DFT results

## tetragonal ThIr2Si2 in P4/nmm, #129, biaxially strained by +3% in the (001) plane
LAK results
density of states within about 0.2 eV of the Fermi level: 0.423 states/eV per atom

## RuPtNi2 in R-3m, on the lattice of CoPtNi2
PBE results
density of states within about 0.2 eV of the Fermi level: 1.221 states/eV per atom
mean Fermi velocity: 3.430 10⁵ m/s

## V2SeTe3 in P3m1, on the lattice of Mo2SeTe3
LDA results
density of states within about 0.2 eV of the Fermi level: 0.553 states/eV per atom
spin polarisation near the Fermi level: -24.76 %
largest spin moment on one atom: 0.872 μB

## tetragonal Y2V2O3S3 in P-4m2, #115
PBEsol results
density of states within about 0.2 eV of the Fermi level: 0.431 states/eV per atom
spin polarisation near the Fermi level: 67.96 %

## A15 V3Ge in Pm-3n, -4.5% biaxial strain in the (001) plane, other dimensions held
PBEsol results
density of states within about 0.2 eV of the Fermi level: 1.158 states/eV per atom
energy relative to the unstrained cell: 80.73 meV/atom
mean in-plane stress, positive in tension: -25.40 GPa

## trigonal TiSSe in P-3m1, #164
LDA results
density of states within about 0.2 eV of the Fermi level: 0.287 states/eV per atom

## orthorhombic BiNbZr2H6 in Amm2, #38, pressure: 1.5 GPa
optB88-vdW results
density of states within about 0.2 eV of the Fermi level: 0.405 states/eV per atom

## tetragonal Li2Ag3 in I4/mmm, #139
r2SCAN results
remark: doubtful: the k-mesh, or the interpolation on it, may be too coarse
density of states within about 0.2 eV of the Fermi level: 0.268 states/eV per atom

## orthorhombic IrCu3 in Pmm2, #25
r2SCAN results
density of states within about 0.2 eV of the Fermi level: 0.658 states/eV per atom
mean Fermi velocity: 4.016 10⁵ m/s

## monoclinic CrPAs in C2/m, #12, strained +1.5% in shear between [010] and [001]
PBE results
density of states within about 0.2 eV of the Fermi level: 0.309 states/eV per atom
energy relative to the unstrained cell: 0.797 meV/atom
shear stress: 1.234 GPa

## YGa2 in P6/mmm, +3% uniaxial strain along [0001]
WC results
density of states within about 0.2 eV of the Fermi level: 0.402 states/eV per atom
mean Fermi velocity: 6.491 10⁵ m/s

## trigonal MoPtTe4 in P-3m1, #164
SCAN results
remark: doubtful
density of states within about 0.2 eV of the Fermi level: 0.449 states/eV per atom

## Nb3S5Te, two-dimensional structure
GFN1-xTB (tight binding) results
density of states within about 0.2 eV of the Fermi level: 1.534 states/eV per atom

## monoclinic BiVSe4 in Cm, #8
LDA results
density of states within about 0.2 eV of the Fermi level: 0.571 states/eV per atom
largest spin moment on one atom: 0.000 μB

## tetragonal In2ScAlO6 in P4/mmm, #123, lattice parameters set to La2ScAlO6 values
revTPSS results
density of states within about 0.2 eV of the Fermi level: 0.346 states/eV per atom

## hexagonal BaTl2 in P6_3/mmc, #194, biaxially strained by +1.5% in the (0001) plane
PBEsol+D3(BJ) results
remark: doubtful
density of states within about 0.2 eV of the Fermi level: 0.183 states/eV per atom